First-principles data

Crystal, Space group, Case, Method, Remark, Result
AlBSb₂, "P3m1, #156", "Sn-on-Sb substitution (next to 1 Al and 3 B), 1 out of 18", GGA-PBEsol, -, electronic DOS in a window of about ±0.4 eV centered on the Fermi energy 0.118 states/eV per atom
Ge₇C, "C2/m, #12", -, DFT-LDA, -, electronic DOS in a window of about ±0.4 eV centered on the Fermi energy 0.108 states/eV per atom
Sn₅Ge, "P1, #1", "Sb-on-Sn substitution (site 8 of 10), 1 out of 20", r²SCAN, -, electronic DOS in a window of about ±0.4 eV centered on the Fermi energy 0.134 states/eV per atom
Pt₃IrSi₄, "Pm, #6", "Ga-on-Pt substitution (site 2 of 3), 16.7% Ga doping", r²SCAN+rVV10, -, electronic DOS in a window of about ±0.4 eV centered on the Fermi energy 0.230 states/eV per atom
cubic cobalt diselenide, -, -, GGA-PBE, -, electronic DOS in a window of about ±0.4 eV centered on the Fermi energy 0.563 states/eV per atom; spin polarization near the Fermi level 16.09 %; largest local magnetic moment (spin contribution) 0.748 μ_B
MoSnS₄, "Pmmn, #59", "Br-on-S substitution (next to 2 Mo and 1 Sn), 1 out of 16", PBE+D3(BJ), -, electronic DOS in a window of about ±0.4 eV centered on the Fermi energy 0.315 states/eV per atom
C15 Cr₂Nb, "Fd3̄m, #227", "neutral vacancy on the Nb sublattice, 24 atoms per supercell", GGA-PBEsol, "doubtful: the average over energy may be far from the value at the Fermi level itself, and can even change the other way", electronic DOS in a window of about ±0.4 eV centered on the Fermi energy 0.914 states/eV per atom
Ti₂Cu₂Na₄S₇Cl, "Pmm2, #25", middle impurity pair, GGA-PBE, -, electronic DOS in a window of about ±0.4 eV centered on the Fermi energy 0.449 states/eV per atom
TaWS3Se, P3m1, "V substituting for Ta, 1 in 4", PBE+D3(BJ), -, electronic DOS in a window of about ±0.4 eV centered on the Fermi energy 0.316 states/eV per atom; spin polarization near the Fermi level -3.91 %; total magnetic moment per cell 1.839 μ_B; largest local magnetic moment (spin contribution) 0.928 μ_B
TaSiC₂, "R3m, #160", -, GGA-PBE, -, electronic DOS in a window of about ±0.4 eV centered on the Fermi energy 0.331 states/eV per atom
SnMn₂W, "Fm3̄m, #225", -, DFT-LDA, -, electronic DOS in a window of about ±0.4 eV centered on the Fermi energy 0.607 states/eV per atom
Sc3NTe3, P-62m, "S substituting for N, 1 in 4", GGA-PBE, -, electronic DOS in a window of about ±0.4 eV centered on the Fermi energy 0.255 states/eV per atom